Calculations on ZnSnO2 (zinc tin oxide) in P4mm with HSE06@PBE yield a calculated bandgap of 2.19 eV.
Calculations on rhombohedral perovskite potassium metaniobate with GW (G0W0@PBE) yield a calculated bandgap of 3.85 eV.
Calculations on cotunnite-type calcium dihydride in Pnma ((010)-plane biaxial strain: -2.4%) with r2SCAN (remark: doubtful: the result may have an error that comes from the set-up or the analysis) yield a m_e* of 0.72 m0.
Calculations on ordered Cd0.75Zn0.25Se in P3m1 (+1.5% [11-20] uniaxial strain) with PBEsol yield an average strain perpendicular to the loading direction of -0.524 %.
With PET-OMat-S (machine-learned potential), we obtain for ordered Hf0.5Zr0.5N in Pmmn a heat of formation of -1.78 eV per atom.
Calculations on PbSnAs2 (lead tin arsenide) in R3m with SevenNet-l3i5 (machine-learned potential) (remark: doubtful: it includes the strain energy of another functional's geometry) yield a heat of formation of -0.04 eV per atom.
With PBE, we obtain for HgInGaTe4 in I-4 (+0.75% biaxial strain in the (001) plane) an a-axis lattice constant of 6.463 Å, a lattice constant c of 12.11 Å, a density of 5.880 g cm⁻³, an average nearest-neighbor distance of 2.731 Å, a shortest Ga–neighbor distance in the first coordination shell of 2.676 Å and a distance from Ga to its farthest first-shell neighbor of 2.676 Å.
With rVV10, we obtain for ordered Ge0.5Si0.5P in P3m1 a cell volume per atom of 23.7 Å3/atom.
With r2SCAN, we obtain for ordered Sn0.1Si0.4Ge0.5 in I-4m2 an incompressibility of 77 GPa.
With PET-OMAD-S (machine-learned potential), we obtain for ordered Hf0.5Zr0.5O2 in Cmmm a lowest zone-center optical phonon frequency (negative if imaginary) of 25.51 1/cm.
With HSE06@PBE, we obtain for ordered CdSe0.25Te0.75 in P3m1 ((0001)-plane biaxial strain: -1%) a calculated bandgap of 1.00 eV.
With PBE0@PBE, we obtain for BaSrZr2O6 in P4/mmm (+2.4% biaxial strain in the (001) plane) a calculated smallest direct gap of 5.953 eV.